Mg2CaBN3 [P63/mmc], -1.5% equibiaxial strain in (0001), other strain components zero by PBEsol → lowest zone-center optical phonon frequency (negative if imaginary) 43.26 cm⁻¹
Cu3TaS3Te [R3m] by r²SCAN → lowest zone-center optical phonon frequency (negative if imaginary) 79.47 cm⁻¹, isotropic average of the lattice thermal conductivity tensor at 300 K 4.303 W/mK, lattice thermal conductivity perpendicular to the c axis at 300 K 4.208 W/mK, lattice thermal conductivity κL along c at 300 K 4.493 W/mK, average lattice thermal conductivity of the isotopically pure crystal at 300 K 4.357 W/mK
TiAg2In [Fm-3m] by PBEsol → lowest zone-center optical phonon frequency (negative if imaginary) 112.1 cm⁻¹, EPC constant λ 0.315, electron mean free path at 300 K 5.204 nm
Pb4SSe2Te [R3m], (11-20)-plane biaxial strain: +3% by HSE06 → lowest zone-center optical phonon frequency (negative if imaginary) 28.01 cm⁻¹